{"formula": "Li6O(AsO4)Br", "sg": "F-43m", "xc": "DFT-r2SCAN", "calculated bandgap energy [eV]": 4.60}
{"formula": "CsNaZn2P2", "sg": "P-3m1", "xc": "DFT-HSE06", "calculated bandgap energy [eV]": 1.33}
{"formula": "BaNb2F11", "sg": "Ibam, no. 72", "xc": "DFT-HSE06", "calculated bandgap energy [eV]": 0.00}
{"formula": "Cs2BaTa6O3Br15", "sg": "P-31c, no. 163", "xc": "r²SCAN+rVV10", "calculated bandgap energy [eV]": 0.00}
{"formula": "HfAu4", "sg": "I4/m, no. 87", "xc": "DFT-HSE06", "calculated bandgap energy [eV]": 0.00}
{"formula": "CsNa2CeI6", "sg": "R3, no. 146", "xc": "r²SCAN+U", "calculated bandgap energy [eV]": 2.11}
{"formula": "Na2PuBr6", "sg": "Pnnm", "xc": "r²SCAN+U", "calculated bandgap energy [eV]": 1.24}
{"formula": "Tl2ZnSnTe4", "sg": "I-42m, no. 121", "xc": "DFT-HSE06", "calculated bandgap energy [eV]": 0.78}
{"formula": "NbOF3", "sg": "P212121, no. 19", "xc": "DFT-HSE06", "calculated bandgap energy [eV]": 5.41}
{"formula": "Cd3Ga2Cl8", "sg": "C2/m, no. 12", "xc": "DFT-HSE06", "calculated bandgap energy [eV]": 3.57}
{"formula": "Rb4Ag2SbP", "sg": "Amm2, no. 38", "xc": "DFT-HSE06", "calculated bandgap energy [eV]": 1.83}
{"formula": "K2SrCaF6", "sg": "P21/c, no. 14", "xc": "DFT-HSE06", "calculated bandgap energy [eV]": 8.70}
{"formula": "NaMn2InBr6", "sg": "C2/c, no. 15", "xc": "r²SCAN+U+rVV10", "calculated bandgap energy [eV]": 3.11}
{"formula": "La2Ni15In2", "sg": "R-3m, no. 166", "xc": "DFT-r2SCAN", "calculated bandgap energy [eV]": 0.00}
{"formula": "Rb3Ce2ScSe6", "sg": "C2/m", "xc": "r²SCAN+rVV10", "calculated bandgap energy [eV]": 0.84}
{"formula": "MnZn5", "sg": "Amm2, no. 38", "xc": "DFT-r2SCAN", "calculated bandgap energy [eV]": 0.00}
{"formula": "SrBi3Fe3TiO12", "sg": "R3", "xc": "DFT-HSE06", "calculated bandgap energy [eV]": 3.51}
{"formula": "Ni6Sn2Si", "sg": "P-62m, no. 189", "xc": "DFT-HSE06", "calculated bandgap energy [eV]": 0.00}
{"formula": "MgNb3O8", "sg": "Cm, no. 8", "xc": "DFT-HSE06", "calculated bandgap energy [eV]": 0.71}
{"formula": "C17H16Br2N2O2Zn", "sg": "P-1, no. 2", "xc": "r²SCAN+rVV10", "calculated bandgap energy [eV]": 2.47}
{"formula": "NaFe2Mo3O12", "sg": "P-1, no. 2", "xc": "r²SCAN+U", "calculated bandgap energy [eV]": 0.54}
{"formula": "Mg2CdSb2", "sg": "P3m1, no. 156", "xc": "DFT-HSE06", "calculated bandgap energy [eV]": 0.18}
{"formula": "BaAgSn", "sg": "P63/mmc, no. 194", "xc": "DFT-r2SCAN", "calculated bandgap energy [eV]": 0.00}
{"formula": "cubic perovskite RbHgF3", "xc": "DFT-HSE06", "calculated bandgap energy [eV]": 2.33}
{"formula": "Y2Ni3IrP4", "sg": "P-4m2", "xc": "DFT-r2SCAN", "calculated bandgap energy [eV]": 0.00}
{"formula": "C13H10Cl2N2O", "sg": "C2/c", "xc": "DFT-HSE06", "calculated bandgap energy [eV]": 4.33}
{"formula": "C7H8ClNO3S", "sg": "Cc, no. 9", "xc": "DFT-HSE06", "calculated bandgap energy [eV]": 5.10}
{"formula": "TlCuOsCl6", "sg": "C2, no. 5", "xc": "DFT-HSE06", "calculated bandgap energy [eV]": 0.88}
{"formula": "CrFeP", "sg": "Pnma", "xc": "DFT-HSE06", "remark": "HSE06's gap comes out well under the semilocal one, so its electrons may have settled in another state", "calculated bandgap energy [eV]": 0.00}
{"formula": "PbGaCl3", "sg": "C2/m", "xc": "DFT-HSE06", "calculated bandgap energy [eV]": 3.66}
{"formula": "LiNi3Cl8", "sg": "C2/m", "xc": "DFT-HSE06", "calculated bandgap energy [eV]": 0.00}
{"formula": "C7H5Br2O2Re", "sg": "P21/m", "xc": "r²SCAN+rVV10", "calculated bandgap energy [eV]": 1.82}